First-principles data

compound & symmetry & case & functional & result \\
\hline
BiIn2GaTe6 & Cm & - & HSE06+D3(BJ) & calculated E$_{g}$ 0.98 eV \\
Zr$_{4}$VB$_{3}$N$_{2}$ & R$\bar{3}$m & at the lattice parameters of Zr$_{4}$VC$_{3}$N$_{2}$ & DFT (r2SCAN) & DOS within ~0.2 eV of E$_{F}$ 0.244 states/eV per atom \\
ZrMoSi & Pnma & - & DFT (r2SCAN) & ΔH$_{f}$ -0.77 eV per atom \\
Ga4B3As7 & R3m & +2% biaxial strain in the (0001) plane, other dimensions held & PET-OMAD-S+D3(BJ) (machine-learned potential) & strain energy 8.736 meV per atom; avg. in-plane stress (+ = tension) 3.722 GPa \\